RhFeF₆ (R-3) | hybrid DFT (HSE06) | calculated band gap 3.07 eV
MgTl₂Li₂F₆ (R-3m) | hybrid DFT (HSE06) | calculated band gap 5.59 eV
HgMgBaF₆ (Imma) | hybrid DFT (HSE06) | calculated band gap 4.56 eV
CeLi₂O₃ (Cmmm) | hybrid DFT (HSE06) | calculated band gap 4.35 eV
C4H10I3NOPb (P212121) | hybrid DFT (HSE06) | calculated band gap 3.83 eV
InGe₂SbTe₅ (P3m1) | hybrid DFT (HSE06) | calculated band gap 0.00 eV
TiPd6Sn (P4/mmm) | hybrid DFT (HSE06) | calculated band gap 0.00 eV
Co₂YP₂ (P4/nmm) | DFT (r2SCAN) | calculated band gap 0.00 eV